Calculated properties

Crystal, Space group, System, Method, Remark, Result, measured
trigonal La2Pd6In, "P-3m1, trigonal", -, hybrid DFT (HSE06), doubtful, density of states within about 0.2 eV of the Fermi level 0.276 states/eV per atom, -
Na2AsGeH, P21/m, -, r²SCAN+rVV10, -, mean electron effective mass 0.41 m_e, -
monoclinic CHN5O3, "Cc, monoclinic", -2.4% strain applied along the [001] axis, r²SCAN+D3(BJ), -, "energy relative to the unstrained cell 0.343 meV/atom; uniaxial stress, positive in tension -0.425 GPa", -
hexagonal VSe, "P63/mmc, hexagonal", under biaxial strain of -2.4% in the (10-10) plane, DFT (r2SCAN), not the ground state; doubtful, energy relative to the unstrained cell 10.28 meV/atom, -
trigonal In2Al4As5Bi, "P3m1, trigonal", under biaxial strain of -1.5% in the (0001) plane, hybrid DFT (HSE06), -, calculated band gap 0.45 eV, -
monoclinic NpSi2, "C2/c, monoclinic", under biaxial strain of +4.5% in the (001) plane, hybrid DFT (HSE06), -, calculated band gap 0.00 eV, -
SrMgCu2As2, P-3m1, -, rMS-RPBEl, -, volume 19.5 Å³/atom, -
rhombohedral Sr3Y4O9, "R3, rhombohedral", -, MACE-MPA-0 (machine-learned potential), -, elastic constant C44 34.58 GPa; Poisson's ratio (Hill average) 0.308; longitudinal speed of sound in a polycrystal 5.963 km/s; transverse speed of sound in a polycrystal 3.141 km/s; elastic Debye temperature 410.2 K, -
Pt3Cu2Al, Cmmm, -, SevenNet-0 (machine-learned potential), -, volume 14.1 Å³/atom, -
CaYCu2Sn2, P-3m1, -, AM05, -, density of states within about 0.2 eV of the Fermi level 0.430 states/eV per atom, -
rhombohedral K5AuAs2, "R-3m, rhombohedral", -, DFT-PBEsol, doubtful, static dielectric constant 14.9, -
ZrNiSi, P63mc, on the lattice of ZrPdSi, DFT-PBEsol, -, density of states within about 0.2 eV of the Fermi level 0.270 states/eV per atom, -
bromoform (CHBr3), "P63, hexagonal", -, DD-RSH-CAM, -, calculated band gap 7.18 eV, -
Ag3Rh3Ir6Al4, Cm, -, DFT (r2SCAN), -, lowest optical phonon at the zone centre (negative if imaginary) 66.43 cm⁻¹, -
orthorhombic Pb4SSe2Te, "Cccm, orthorhombic", -, DFT (r2SCAN), -, density 7.884 g/cm³; mean distance to the nearest neighbour 3.061 Å; lattice constant a 8.804 Å; lattice constant b 12.45 Å; lattice constant c 8.810 Å, -
triclinic SbS3, "P-1, triclinic", using the VS3 cell parameters, r²SCAN+rVV10, -, density of states within about 0.4 eV of the Fermi level 0.280 states/eV per atom, -
tetragonal CdIn8, "I4/mmm, tetragonal", -, DFT (r2SCAN), -, calculated band gap 0.00 eV, -
orthorhombic Co6GaAl5, "Cmmm, orthorhombic", -, optPBE-vdW, -, density of states within about 0.4 eV of the Fermi level 0.519 states/eV per atom, -
trigonal Ca3SeTe2, "P-3m1, trigonal", using the Ca3STe2 cell parameters, SevenNet-0 (machine-learned potential), -, elastic constant C44 26.77 GPa; Poisson's ratio (Hill average) 0.303; longitudinal speed of sound in a polycrystal 4.227 km/s; transverse speed of sound in a polycrystal 2.245 km/s; elastic Debye temperature 241.3 K, -
BaSrRhPb, R3m, -, DFT (r2SCAN), -, formation energy -0.39 eV/atom, -
Cr4AgHgSe8, F-43m, spins parallel, DFT (r2SCAN), -, net magnetic moment 0.81 μB/atom, -
trigonal Si5Ge6C, "P3m1, trigonal", -0.75% strain applied along the [0001] axis, SOGGA, -, "energy relative to the unstrained cell 0.613 meV/atom; uniaxial stress, positive in tension -1.331 GPa", -
orthorhombic VAg2, "Cmcm, orthorhombic", -, BEEF-vdW, -, density of states within about 0.4 eV of the Fermi level 0.836 states/eV per atom; largest spin moment on one atom 2.270 μB, -
AgCd2GaS4, Pmn21, "-4.5% biaxial strain in the (001) plane, other dimensions held", hybrid DFT (HSE06), -, calculated smallest direct gap 2.362 eV, "unstrained AgCd2GaS4 (orthorhombic, Pmn21): optical gap = 2.15 eV (300 K)"
AgF2H, R-3m, -, DFT (LDA), -, formation energy -1.37 eV/atom, -
tetragonal Sr4MgZn3, "I4/mmm, tetragonal", -, PET-OMAD-S (machine-learned potential), -, shear modulus (Hill average) 18.51 GPa; Young's modulus (Hill average) 44.86 GPa; highest zone-centre vibration of the computed cell 186.4 cm⁻¹; energy relative to the P4/mmm order -3.454 meV/atom; Poisson's ratio (Hill average) 0.212; longitudinal speed of sound in a polycrystal 3.550 km/s, -
rhombohedral In2B2Al3As7, "R3m, rhombohedral", under biaxial strain of -2% in the (0001) plane, DFT (r2SCAN), -, strain normal to the (0001) plane 0.949 %, -
CaC2-II, C2/c, on the lattice of EuC2, AM05+U, -, calculated smallest direct gap 2.319 eV, -
cubic NbCo2Ag, "Pm-3m, cubic", -, PET-OMat-S (machine-learned potential), -, shear modulus (Hill average) 49.68 GPa; Young's modulus (Hill average) 134.6 GPa; highest zone-centre vibration of the computed cell 278.2 cm⁻¹; energy relative to the Fm-3m order -26.53 meV/atom; Poisson's ratio (Hill average) 0.354; longitudinal speed of sound in a polycrystal 4.868 km/s, -
monoclinic C4H10F4GeS2, "P21/c, monoclinic", -, MS0, doubtful, mean electron effective mass 3.50 m_e, -
tetragonal Zr2Pt2GaBi, "I-42d, tetragonal", -, r²SCAN+D3(BJ)-ATM, doubtful, mean electronic relative permittivity 17.56; long-wavelength refractive index (mean over directions) 4.191, -
CdGd3O, R-3m, "-3% uniaxial strain along [0001], other dimensions held", CHGNet 0.3.0 (machine-learned potential), -, "energy relative to the unstrained cell 6.474 meV/atom; uniaxial stress, positive in tension -2.960 GPa", -